Simulation summary

According to GGA-PBEsol, Al$_2$InGa$_2$As$_5$ in Cm, monoclinic has a theoretical Vickers hardness (H$_v$, empirical model) of 5.682 GPa, an isotropic aggregate V$_P$ of 4.957 km/s, a polycrystalline transverse sound velocity of 2.807 km/s and a Debye temperature from elastic wave velocities of 323.3 K. At the PBEsol+D3(BJ) level, Ba2N in P4/nmm (on the lattice of Ba2O) shows a DOS within ~0.2 eV of E$_F$ of 0.742 states/eV per atom. According to GGA-PBEsol, CsC in P$\bar{6}$2m, hexagonal has an atomic volume of 30.3 Å3/atom. At the r2SCAN+rVV10 level, MoSn$_2$Se$_6$ in C2/m, monoclinic shows a lowest zone-centre optic mode frequency (negative when imaginary) of 17.02 1/cm. According to r2SCAN meta-GGA, W$_2$MoSiC$_4$ in P3m1, trigonal has an atomic volume of 12.1 Å3/atom. At the HSE06 hybrid DFT level, Y2C in P63/mmc shows a DOS within ~0.2 eV of E$_F$ of 0.565 states/eV per atom. At the B3LYP level, CsNaCdO$_2$ in C2/m, monoclinic (remark: without LO-TO splitting) shows a highest phonon wavenumber at q = 0 (without LO–TO splitting) of 445 1/cm. According to HSEsol, Ti$_2$Pt$_2$NiCuAl$_2$ in P$\bar{4}$m2, tetragonal has a DOS within ~0.2 eV of E$_F$ of 0.382 states/eV per atom, a G$_H$ of 29.18 GPa, an E$_{Hill}$ of 83.44 GPa, an elastic constant C$_{11}$ of 293.4 GPa, an elastic constant C$_{12}$ of 114.4 GPa and an elastic constant C$_{13}$ of 184.8 GPa. According to PBEsol+SOC, RbBaP in P63/mmc has a computed E$_g$ (direct) of 0.860 eV. At the GGA-PBEsol level, In$_2$AlGaP$_2$Sb$_2$ in Cm, monoclinic shows a G$_H$ of 30.96 GPa, an E$_{Hill}$ of 79.10 GPa, a largest normal-mode wavenumber at the simulation cell's Brillouin-zone center of 367.7 1/cm, a ΔE$_{mix}$ vs. Cm InAlPSb and Cm InGaPSb of -6.328 meV per atom, a ν (Hill average) of 0.278 and a theoretical Vickers hardness (H$_v$, empirical model) of 4.674 GPa. According to HSE06 hybrid DFT, InGa$_2$AlSb$_3$As in P1, triclinic has a formation energy from the elements of -0.29 eV per atom. According to GGA-PBEsol, KBaAgVSe4 in I-4 has a formation energy from the elements of -0.93 eV per atom. At the DFT-LDA level, KSeBiS in Cm, monoclinic shows an atomic volume of 29.1 Å3/atom. According to r2SCAN+D3(BJ)-ATM, Na2CdSnTe4 in I-4 has an average ε$_∞$ of 5.751 and a directionally averaged long-wavelength refractive index of 2.398. According to HSE12, Zr2Ru in P-3m1 (remark: without LO-TO splitting) has a highest phonon wavenumber at q = 0 (without LO–TO splitting) of 225 1/cm. According to HSE06 hybrid DFT, CsNa$_2$Bi in Pmmn, orthorhombic (6 GPa) has a computed E$_{gap}$ of 1.06 eV.